Calculated properties

A neutral Li interstitial in C in Fd-3m (32-atom cell) was studied in DFT (PBE), where its maximum atomic displacement in the host lattice equals 0.091 angstrom.

Within r2SCAN+D3(BJ), a two-dimensional (2D) nanosheet of 10H-lead(II) iodide in P3m1, trigonal (1-layer slab) is found to have an ionization potential (IP) of 6.6 eV.

Within revPBE, tetragonal BrFNa2 in P4/mmm, tetragonal is found to have a θD from elastic constants of 259.9 K.

Within r2SCAN meta-GGA, the tetragonal silicon disulfide(110) surface (t_film = 13.6 Å) is found to have a surface energy γ of 0.7 J/m^2.

A thin (10-10)-oriented layer of manganese antimonide (thickness ≈ 10 Å) was studied in DFT (PBEsol), where its unit-cell parameter a equals 4.008 angstrom, its unit cell dimension b equals 5.491 angstrom, its mean NN distance equals 2.661 angstrom and its thickness between the outermost atoms equals 9.162 angstrom.

Within r2SCAN meta-GGA, the orthorhombic GeSiW(010) surface in Cmmm, orthorhombic (t_film = 16.2 Å) is found to have an electronic density of states near the Fermi level (within about 0.2 eV) of 0.323 states/eV per atom.

Within SCAN, As on the S site (As_{S}) in cinnabar (mercuric sulfide) (1/12 substitution) (remark: doubtful: it includes the strain energy of another functional's geometry) is found to have a substitution energy E_sub of 1.2 eV.

Within DFT (PBE), Bi substituting for Te in a sheet of HfTeS2 (12.5% Bi) is found to have a thickness between the outermost atoms of 6.957 angstrom, an avg. dopant–NN distance (4 neighbors) of 2.998 angstrom and a relative change in area per atom of -1.347 %.

Within PBE+D2, a two-dimensional (2D) nanosheet of monoclinic niobium(V) oxide in P2_1/m, monoclinic (1-layer slab) is found to have a theoretical Eg of 3.0 eV. When bulk Nb2O5 (amorphous) is measured, the band gap is 3.4 eV.

orthorhombic Au2Br3Cs2I3 in Fmm2, orthorhombic was studied in DFT (PBE), where its ρ_calc equals 5.172 g/cm3, its mean NN distance equals 2.890 angstrom, its unit-cell parameter a equals 11.71 angstrom, its unit cell dimension b equals 12.00 angstrom and its cell length c equals 11.70 angstrom.

Within DFT (PBE), C substituting for N in Ti2NBr in P-6m2 (under -1% of biaxial strain in the (0001) plane (on the ordered crystal's own axes), 1 in 9) is found to have an electronic density of states near the Fermi level (within about 0.4 eV) of 0.574 states/eV per atom.

Within MACE-MPA-0 (machine-learned potential), monoclinic CrPt4V in C2/m, monoclinic (remark: not the ground state) is found to have a formation energy from the elements of -0.4 eV per atom.